Computed values

MgMnBr<sub>6</sub> in P-1, triclinic by r2SCAN -> crystal density 4.415 g/cm^3, average nearest-neighbour interatomic distance 2.497 Å, average distance from Mn to its 6 nearest neighbors 2.470 Å